[r2SCAN+U] Ac2NiCoO6 (I4/m): volume per atom = 12.2 A^3/atom
[r2SCAN] Au7B (R-3), spin polarisation off: computed bandgap = 0.00 eV
[r2SCAN] LiCuGe (F-43m): enthalpy of formation = -0.06 eV/atom
[r2SCAN] SiO2 (Immm): enthalpy of formation = -2.89 eV/atom [measured: SiO2 (α): formation enthalpy = -910.7 kJ/mol (single crystal, 298.15 K, calorimetry)]
[r2SCAN+rVV10] PaCl4 (I41/amd): D_calc = 4.71 g/cm³, energy relative to competing phases = -123 meV/atom, cohesive energy = 4.72 eV/atom [measured: density = 4.72 g/cm³ (298 K)]
[r2SCAN] Na2TiSbO5F (Pc), metal: Na: lower limit of the electrochemical stability window vs. Na = 2.08 V, gravimetric sodium storage capacity in the initial reduction step = 43 mAh/g, oxidative decomposition voltage relative to sodium metal = 3.55 V, Qox (first step, Na extraction) = 57 mAh/g
[r2SCAN+rVV10] CsAlI4 (P21/m): volume per atom = 44.7 A^3/atom
[r2SCAN] LaAu2Si2 (I4/mmm): magnetic moment per atom = 0.00 μB/atom
[HSE06] Tl2PbSb2Te5 (R3m): computed bandgap = 0.41 eV
[r2SCAN+rVV10] BaCuSbSe3 (Cmcm): volume per atom = 25.5 A^3/atom
[r2SCAN linear response, Monte Carlo] 4H-SrMnO3 (P63/mmc), transition: Néel: antiferromagnetic ordering temperature T_N from linear-response exchange parameters = 231 K [measured: Néel temperature = 270 K (4H, three-dimensional order; dimer spins align below 350 K)]
[r2SCAN+rVV10] LaGdI5Br (P1) (remark: the magnetic order is undecided): magnetic moment per atom = 0.88 μB/atom